Simulation summary

Compound  Symmetry  System  Functional  Remark  m_e* [m_0]
rhombohedral yttrium tungsten sulfide (Y₆WS₁₂)  R3̄  (0001) biaxial strain, ε = -2.4%  LDA  -  0.62
tetragonal boron antimonide  P4₂/mnm  -  r²SCAN  -  0.36
CaCdOS  P63mc  -  PBEsol+D3(BJ)  -  0.26
monoclinic SbAs₃S₄Te₂  Cm  -  HSE  -  0.79
triclinic Ag₂CuPO₄  P1  uniaxially strained by +1.6% along [001], zero transverse strain  LAK  -  0.85
trigonal InSiO₃  P3̄1m  -3% [11̄00] uniaxial strain  r²SCAN  -  0.35
Na2TlInCl4  Imma  -  LDA  -  0.56
tetragonal KMg₄Bi₃ intermetallic  P4/mmm  -  r²SCAN  -  0.40
rhombohedral ordered Rb₂.₅Li₀.₅Sb₀.₅As₀.₅  R3m  -  LAK  -  0.18
rhombohedral indium aluminum oxide (InAlO₃)  R3c  (0001) biaxial strain, ε = -0.5%  SCAN  -  0.32
tetragonal sodium silver carbide (NaAgC₂)  P4₂/mmc  -  LDA  -  0.24
rhombohedral InB₆Sb₇  R3  -  HSEsol  -  0.30
rhombohedral YAlB₂O₆  R3̄  -  TASK  -  1.54
monoclinic ordered ScTa₀.₇₅Nb₀.₂₅O₄  C2  -  r²SCAN  -  2.55
monoclinic Ca₄Sn₂S₃O₅  Pm  (001) biaxial strain, ε = +1%  WC  -  0.31
monoclinic SnPb₂STe₂  C2/c  -  r²SCAN  doubtful  0.15